DFT results

## thermal-mode ALD of TaSi2, step 1 TaI5, step 2 Si2H6, on the Si-terminated TaSi2(10-12) growth surface, doses: 10 Pa for 2 s then 100 Pa for 10 s, with 5 s purges
a mean-field microkinetic model on r2SCAN+rVV10//rev-vdW-DF2 (worse than guessing on published processes) results
remark: this model missed its lab check; growth from the precursor alone may be false; saturation is unsure, as dense layers rebuild the surface; no growth of TaSi2; that may be false, as this functional puts deposition too far uphill; the outcome rests on a by-product's vapour pressure, which is very unsure
net growth per cycle of silicon at a deposition temperature of 200 °C: 0.00 atoms/nm²
net growth per cycle of tantalum at a deposition temperature of 200 °C: 0.00 atoms/nm²

## polar Pca2₁ ZrO2 with cation-site Gd and anion-site F fractions of 6.25% and 3.12% respectively, cell and ions relaxed to zero stress, single Zr30Gd2O62F2 SQS cell
DFT-LDA results
remark: not checked against measurements
unit-cell parameter a: 5.232 Å
lattice parameter b: 5.042 Å
cell parameter c: 5.060 Å

## gaseous Pt(PMe3)⁻, doublet, anion of: (trimethylphosphine)platinum
ωB97X-D3(BJ) results
remark: more diffuse functions might bind the anion more
zero-point vibrational energy (ZPVE): 3.110 eV

## the gas-phase reaction GeH3(NMe2) → GeH3 + NMe2
a collision-limit estimate on r2SCAN-D4//PBE0-D3(BJ) results
remark: not checked against measurements
upper bound on log10(k∞/s⁻¹) at 200 °C: -10.7
upper bound on log10(k∞/s⁻¹) at 300 °C: -5.6
upper bound on log10(k∞/s⁻¹) at 400 °C: -2.1

## BPSG with an atomic ratio B:P:Si = 3:2:14 (modeled as Si28B6P4O75), reaction Si-O + H2O → Si-OH + H-O of one molecule with one Si-O bond, at one Si–O–P site with a 137° angle, chosen for a low-energy product, scissile bond 1.65 Å, 4 O on the attacked Si, 1 P and 1 Si on the leaving O
r2SCAN on r2SCAN+rVV10 geometries results
remark: barely checked against measurements; the glass is a bond-switching model; probably about 0.2 eV too low, to judge by coupled cluster on molecules
reaction barrier measured from the free molecule and the empty glass: 0.84 eV
E_a (from the molecule's lowest state next to the bond): 0.70 eV

## AlH(OH)2 → Al(OH)2 + H (gas phase)
PBE0-D3(BJ)//ωB97X-D3(BJ) results
remark: not checked against measurements
bond strength (BDE, 0 K): 3.44 eV

## low-density non-crystalline InGaZnO4 (mass density 5.24 g/cm³), O atom (bonded to 2 In and 1 Zn; 2.51 Å from the defect) at interstitial H (charge -1; as a hydroxyl; nearest metals Ga at 2.4 Å, Zn at 2.5 Å, Zn at 2.5 Å, In at 2.6 Å and In at 3.1 Å)
r2SCAN meta-GGA results
remark: such values missed their lab check; a learned potential made the glass; metals trap two of the electrons, and in HSE06 such forms are almost never as stable as charge +1; includes a lasting rearrangement of the glass; the sign means little, as η is near 1
¹⁷O quadrupole coupling constant (C_Q): 3.58 MHz
quadrupolar asymmetry: 0.95

## bare Mo(110) facet, reaction WF6 → WF5* + F* (dissociative adsorption), surface supercell of 1.12 nm²
r2SCAN+rVV10 results
remark: other bonds change too
zero-point correction to ΔE_rxn, from the separated reactants to the product: -0.03 eV

## conversion of the ring species cyclo[CH(O)CH2CH2CHCHCH]* to cyclo[CCHCH(O)CH2CH2CH]* with release of H* onto Ru(0001)
optB88-vdW//rev-vdW-DF2 results
remark: not checked against measurements
Δ_rE for separately adsorbed species: 0.11 eV

## fragmentation of a free ICl molecule into atomic iodine and the Cl⁻ anion upon electron capture
r2SCAN-D4//ωB97X-D3(BJ) results
remark: not checked against measurements
minimum energy thermochemically required for the reaction at 0 K: -1.47 eV

## cubic diamond (C), F_C, q = -2, S = 1/2, approximate Cs symmetry
PBEsol on HSE06 geometries results
total carbon spin population: 0.93 electrons
total fluorine spin population: 0.07 electrons

## SiGe:Bi (F-43m, N_Bi = 7.3×10²⁰ cm⁻³, 3.12% of Ge sites), chemically ordered alloy, periodic neutral impurities, r2SCAN lattice of the undoped host, spin-orbit coupling neglected
LAK on r2SCAN geometries results
remark: not checked against measurements
Fermi energy measured from the bottom of the conduction band: 0.200 eV

## C6H6 adsorbed on Ir(211)
rev-vdW-DF2 results
remark: this method missed its lab check on binding energies
adsorption Gibbs free energy ΔG_ads(T, p) at T = 200 °C and p = 10 Pa, harmonic approximation: -1.36 eV
adsorption Gibbs free energy ΔG_ads(T, p) at T = 300 °C and p = 10 Pa, harmonic approximation: -1.08 eV
adsorption Gibbs free energy ΔG_ads(T, p) at T = 400 °C and p = 10 Pa, harmonic approximation: -0.82 eV

## orthorhombic tungsten nickel boride (W3NiB3) in Cmcm, orthorhombic, structure optimized with r2SCAN, axes chosen so that c > b > a
PBEsol + Boltzmann transport with a constant relaxation time results
remark: the same calculation in r2SCAN missed its lab check on Hall coefficients for a constant mean free path
initial slope dρ_H/dB of the ordinary Hall resistivity for B ∥ a at 295 K (negative if electron-like): -3.42 ×10⁻¹⁰ m³/C
ordinary R_H at 295 K (H ∥ b, low-field limit, negative if electron-like): -2.04 ×10⁻¹⁰ m³/C
low-field ordinary Hall coefficient R_H at 295 K for B ∥ c: -3.92 ×10⁻¹⁰ m³/C
direction-averaged ordinary low-field Hall coefficient R_H at 295 K (negative for electrons): -3.13 ×10⁻¹⁰ m³/C

## amorphous In-Ga-Zn oxide (In:Ga:Zn = 2:2:1), O atom (bonded to 3 In; 2.03 Å from the defect) at interstitial H (charge +1; as a hydroxyl; nearest metals Zn at 2.4 Å, Zn at 2.6 Å, In at 2.7 Å, In at 2.7 Å and In at 2.8 Å)
HSE06 on r2SCAN geometries results
remark: such values missed their lab check; a learned potential made the glass
¹⁷O quadrupole coupling constant (C_Q): 3.40 MHz

## amorphous Al2O3 surface bearing 7.2 OH groups per nm², H2 adsorbed on a full inhibitor layer of methanesulfonic acid (bound by MeSO3H + OH* → CH3SO3* + H2O; 3.6 per nm²), supercell area of 1.11 nm²
transition-state theory on rev-vdW-DF2//r2SCAN+rVV10 results
remark: r2SCAN+rVV10 missed its lab check on layers' densities and losses; one patch of a glass that a learned potential made; the reference surface relaxed to a lower form; the slab has a lower form
log10(k_des/s⁻¹) for molecular desorption at 250 °C: 12.9
log10(k_des/s⁻¹) for molecular desorption at 350 °C: 12.9
log10(k_des/s⁻¹) for molecular desorption at 450 °C: 12.9